Computed values

Crystal, Space group, Case, measured, Theory, Remark, Result
MnGaGe, P4/nmm, "scandium incorporated on the manganese sublattice (ScMn), substituted fraction x = 1/8", -, PBEsol, -, electronic DOS in a window of about ±0.4 eV centered on the Fermi energy 0.511 states/eV per atom; spin polarization around the Fermi energy -11.75 %; M_tot per cell 13.72 μB; maximum site-projected spin moment 2.153 μB
UAsTe (100) surface, P4/nmm, 10.2 Å thick layer, -, LDA, -, E_surf 1.18 J m-2
Zr5RuCo4 (110) surface, P4/mmm, 9.0 Å thick layer, -, HSE06, doubtful, electron work function 4.00 eV
TlInTiF6, Cm, "(010) surface, 12.1 Å film", -, HISS, -, calculated min. direct gap 3.904 eV
Ni3Fe2Co, P1, -, -, r2SCAN, -, electronic DOS in a window of about ±0.4 eV centered on the Fermi energy 0.747 states/eV per atom; spin polarization around the Fermi energy -64.14 %; maximum site-projected spin moment 2.981 μB
Pd4Au3Al, I4/mmm, "neutral antisite aluminum on the gold sublattice (AlAu) (next to 4 Al and 8 Pd), 32-atom supercell, elemental reference states", -, PET-OMAD-S (machine-learned potential), -, E_f -2.24 eV
CoSeS, P3m1, "two-dimensional (2D) nanosheet, 3 monolayers", -, rVV10, -, cleavage energy 0.75 J m-2
B1 barium monoxide, -, -, bulk modulus 66.2 GPa (6-coordinated), PBEsol, -, bulk modulus 78 GPa
SiTe (silicon monotelluride), C2, "two-dimensional (2D) nanosheet, 1-layer slab", -, rVV10, -, cleavage energy 0.34 J m-2
Hf2CrN3 (001) surface, Immm, 4.6 Å thick layer, -, HSEsol, -, magnetic moment 0.63 μB per atom
RbNiBr3, P63/mmc, "(11-20) surface, 14.5 Å film", -, HSE06, not the ground state, ionization energy 6.82 eV
Zr2NbTe6, C2/m, "sheet, 2 layers", -, HISS, -, electron work function 4.90 eV